The (10-10) face of TiMoN<sub>2</sub> [P-3m1] (d<sub>slab</sub> = 9.9 Å) was studied in DFT-PBE, where its mean NN distance equals 2.091 Å, its separation of the film's two opposite outermost atomic planes equals 8.702 Å and its min. internuclear distance equals 1.978 Å.